First-principles data

With r2SCAN meta-GGA, we obtain for the vacancy-H pair (V_N–H_i) in β-N4Si3 (P63/m) (q = +2, N site (3 × Si, 1.73 Å)) (remark: such values missed their lab check) an initial-state N 1s binding-energy shift from the perfect crystal (one atom 3.0 Å from the defect's centre, the higher in value of 2 sorts there) of 1.84 eV.
Calculations on the Mg-vacancy pair (Mg_Al–V_N) in 2H-AlN (charge state 0) with r2SCAN meta-GGA (remark: such values missed their lab check) yield an initial-state N 1s binding-energy shift from the perfect crystal (mean over 2 atoms 2.5 Å from the defect's centre, the lower in value of 2 sorts there) of -0.66 eV, an initial-state N 1s binding-energy shift from the perfect crystal (one atom 2.5 Å from the defect's centre, the higher in value of 2 sorts there) of -0.53 eV, an initial-state N 1s binding-energy shift from the perfect crystal (one atom 2.9 Å from the defect's centre) of 0.28 eV, an initial-state N 1s binding-energy shift from the perfect crystal (mean over 2 atoms 3.2 Å from the defect's centre) of 0.21 eV and an initial-state N 1s binding-energy shift from the perfect crystal (mean over 2 atoms 3.7 Å from the defect's centre) of 0.27 eV.
With r2SCAN meta-GGA, we obtain for S on N's site next to a vacancy of Ga in wurtzite GaN (P63mc) (charge -2) (remark: such values missed their lab check) an initial-state N 1s binding-energy shift from the perfect crystal (mean over 3 atoms 2.5 Å from the defect's centre) of -2.23 eV.
With r2SCAN meta-GGA, we obtain for B-site Zn in zinc-blende BN (charge state -1) (remark: such values missed their lab check) an initial-state N 1s binding-energy shift from the perfect crystal (mean over 4 atoms 1.8 Å from the defect's centre) of -1.79 eV.
Calculations on a vacancy of O next to a vacancy of Si in Si2N2O (Cmc21) (charge -2) with r2SCAN meta-GGA (remark: such values missed their lab check) yield an initial-state N 1s binding-energy shift from the perfect crystal (one atom 2.2 Å from the defect's centre, the lower in value of 2 sorts there) of -3.91 eV, an initial-state N 1s binding-energy shift from the perfect crystal (one atom 2.2 Å from the defect's centre, the higher in value of 2 sorts there) of -3.81 eV, an initial-state N 1s binding-energy shift from the perfect crystal (one atom 2.3 Å from the defect's centre) of -3.88 eV, an initial-state N 1s binding-energy shift from the perfect crystal (one atom 3.3 Å from the defect's centre, the lower in value of 2 sorts there) of -1.74 eV, an initial-state N 1s binding-energy shift from the perfect crystal (mean over 2 atoms 3.3 Å from the defect's centre, the higher in value of 2 sorts there) of 0.23 eV and an initial-state N 1s binding-energy shift from the perfect crystal (one atom 3.5 Å from the defect's centre, the lower in value of 2 sorts there) of -1.89 eV.